Calculated properties

Compound	Space group	System	Theory	Remark	E_vac − E_VBM [eV]
MoO7Te2 (0 0 1) surface	P2_1/c	top layer O, then MoO2, from the bulk band edges	DFT-HSE06	-	8.54
silver indium telluride (AgIn5Te8)	P-42m	(0 0 1)-oriented surface, top layer half a layer of Ag, then 2 Te, from the bulk band edges	r²SCAN+rVV10	-	5.25
magnesium zinc oxide (MgZn7O8)	Cm	(0 2 1)-oriented surface, top layer Zn4O4, then MgZn3O4, from the bulk band edges	DFT-HSE06	-	7.06
CaF8Sb2 (1 1 0) surface	C2/m	top layer F, then F and Sb, from the bulk band edges	DFT-HSE06	-	7.77
barium zirconium titanium oxide (Ba4Zr3TiO12)	P4/mmm	(1 0 0)-oriented surface, top layer Ba4O4, then Zr3TiO8, from the bulk band edges	DFT-r2SCAN	-	3.68
CuGd2O14S2Te2 (0 0 1) surface	P-1	top layer Gd, then O, from the bulk band edges	DFT-r2SCAN	-	6.51
B2CsNbO6 (1 1 0) surface	Pmn2_1	top layer B, then 2 O, from the bulk band edges	DFT-r2SCAN	-	6.42
barium copper cadmium sulfide (Ba2Cu2Cd2S5)	C2/m	(1 0 0)-oriented surface, top layer Ba, then S, from the bulk band edges	DFT-HSE06	-	4.39
lithium niobium oxide (Li7Nb8O24)	P1	(0 0 1)-oriented surface, top layer LiO, then O, from the bulk band edges	DFT-r2SCAN	-	6.66
calcium magnesium molybdenum oxide (Ca2MgMoO6)	P2_1/c	(0 0 1)-oriented surface, top layer 2 O, then MgMo, from the bulk band edges	DFT-HSE06	-	7.63
Ho2ZnS4	Pnma	(001) surface, ending in Zn over half a plane of S, S and 4 Ho, from the bulk band edges	DFT-r2SCAN	4f levels left out	6.35
cesium manganese iodide (CsMnI3)	P6_3/mmc	(11-20)-oriented surface, top layer half a layer of I, then CsMnI, from the bulk band edges	DFT-HSE06	-	6.36
Rb2Co3S4	Ibam	(112) surface, ending in S over Rb, from the bulk band edges	DFT-r2SCAN	-	4.41
Ba2Cd(BO3)2	C2/m	(20-1) surface, ending in O over B, from the bulk band edges	DFT-HSE06	-	6.38
Ag2HgSnS4	Pmn21	(010) surface, ending in Ag2S2 over S, from the bulk band edges	r²SCAN+rVV10	-	5.62
pyroxene CaGe2O6Zn (0 1 0) surface	-	top layer 2 O, then Ca, from the bulk band edges	DFT-r2SCAN	-	7.34